First-principles data

[DFT-PBEsol] rhombohedral AuInPtSr (space group R3m), neutral platinum vacancy, supercell size: 32 atoms: electronic density of states near the Fermi level (within about 0.4 eV) = 0.420 states/eV per atom
[optB88-vdW] tetragonal Hf₅In (space group P4/mmm), zirconium dopant on a hafnium site (site 3 of 3), substituted fraction x = 1/20: electronic density of states near the Fermi level (within about 0.4 eV) = 1.103 states/eV per atom
[DFT (r2SCAN)] anti-CdI2-type dititanium oxide (space group P3̄m1), tungsten dopant on a titanium site, substituted fraction x = 1/18: electronic density of states near the Fermi level (within about 0.4 eV) = 0.447 states/eV per atom
[r²SCAN+rVV10] G-phase Al₁₂Mn, rhenium dopant on a manganese site, substituted fraction x = 1/4: electronic density of states near the Fermi level (within about 0.4 eV) = 0.266 states/eV per atom
[DFT-PBEsol] Hf2Ni3Cu4 (space group C2/m), Mn substituting for Hf, 1 in 8: electronic density of states near the Fermi level (within about 0.4 eV) = 0.554 states/eV per atom, degree of spin polarisation around EF = -0.46 %, total magnetization of the cell = 4.012 Bohr magnetons, maximum site-projected spin moment = 3.757 Bohr magnetons
[rMS-RPBEl] cubic HfMgPtZn (space group F4̄3m), aluminum dopant on a platinum site, x_Al = 12.5%: electronic density of states near the Fermi level (within about 0.4 eV) = 0.358 states/eV per atom
[r²SCAN+SOC] hexagonal As₂P₃Ta₅ (space group P6̄m2), germanium dopant on an arsenic site, substituted fraction x = 1/6: electronic density of states near the Fermi level (within about 0.4 eV) = 0.265 states/eV per atom
[DFT (r2SCAN)] orthorhombic GeSi₂Sn (space group Pmm2), arsenic dopant on a tin site (next to 2 Ge and 2 Sn), substituted fraction x = 1/8: electronic density of states near the Fermi level (within about 0.4 eV) = 0.155 states/eV per atom
[DFT (LDA)] tetragonal CaP₂Pt₄ (space group P4₂/mnm): electronic density of states near the Fermi level (within about 0.4 eV) = 0.457 states/eV per atom
[DFT (r2SCAN)] Ag5Cu4 (space group I4mm), neutral Ag vacancy (site 4 of 5), 36-atom cell: electronic density of states near the Fermi level (within about 0.4 eV) = 0.285 states/eV per atom
[DFT (r2SCAN)] triclinic Cu₄S₂SeTe (space group P1): electronic density of states near the Fermi level (within about 0.4 eV) = 0.241 states/eV per atom
[DFT (LDA)] tetragonal Ga₅HfRu (space group P4/mmm), tungsten dopant on a hafnium site, substituted fraction x = 1/4: electronic density of states near the Fermi level (within about 0.4 eV) = 0.384 states/eV per atom
[HISS] Y2Au3AgGa4 (space group P-4m2), neutral Au-on-Y antisite, 30-atom cell: electronic density of states near the Fermi level (within about 0.4 eV) = 0.342 states/eV per atom
[hybrid DFT (HSE06)] triclinic AsIn₇N₆ (space group P1), oxygen dopant on a nitrogen site (site 3 of 6), substituted fraction x = 1/12: electronic density of states near the Fermi level (within about 0.4 eV) = 0.061 states/eV per atom
[SG4] Y4O (space group Pm-3m): electronic density of states near the Fermi level (within about 0.4 eV) = 1.201 states/eV per atom
[hybrid DFT (HSE06)] Fe12CoNi3 (space group Pm-3m): electronic density of states near the Fermi level (within about 0.4 eV) = 0.155 states/eV per atom, degree of spin polarisation around EF = 49.86 %, maximum site-projected spin moment = 3.199 Bohr magnetons
[r²SCAN+rVV10] orthorhombic Al₆Ru (space group Cmcm), lead dopant on an aluminum site (site 3 of 3), substituted fraction x = 1/24: electronic density of states near the Fermi level (within about 0.4 eV) = 0.272 states/eV per atom
[DFT-PBEsol] trigonal Ag₃In₃Ni₄ (space group P3̄m1), neutral indium antisite on the silver site (11-fold site), supercell size: 30 atoms: electronic density of states near the Fermi level (within about 0.4 eV) = 0.574 states/eV per atom
[DFT (r2SCAN)] monoclinic PdSc₂Zn₅ (space group P2₁/m), zirconium dopant on a scandium site (10-fold site), substituted fraction x = 1/8: electronic density of states near the Fermi level (within about 0.4 eV) = 0.435 states/eV per atom
[DFT (r2SCAN)] orthorhombic HoPtSi (space group Pnma): electronic density of states near the Fermi level (within about 0.4 eV) = 0.770 states/eV per atom, degree of spin polarisation around EF = -50.13 %, maximum site-projected spin moment = 3.820 Bohr magnetons
[r²SCAN+SOC] rhombohedral C₅HfTa₂V₂ (space group R3m), silicon dopant on a carbon site (next to 3 Hf and 3 Ta), substituted fraction x = 1/20: electronic density of states near the Fermi level (within about 0.4 eV) = 0.342 states/eV per atom
[MS-PBEl] cubic Cl₆Cs₂NaV (space group Fm3̄m): electronic density of states near the Fermi level (within about 0.4 eV) = 0.417 states/eV per atom, degree of spin polarisation around EF = 100 %, maximum site-projected spin moment = 1.954 Bohr magnetons
[r²SCAN+D3(BJ)-ATM] tetragonal Ge₂Rh₄Zn (space group P4/mmm), neutral interstitial nitrogen, supercell size: 28 atoms: electronic density of states near the Fermi level (within about 0.4 eV) = 0.286 states/eV per atom
[DFT (r2SCAN)] TaAl2 (space group Pnma), Zr substituting for Ta, 1 in 8: electronic density of states near the Fermi level (within about 0.4 eV) = 0.356 states/eV per atom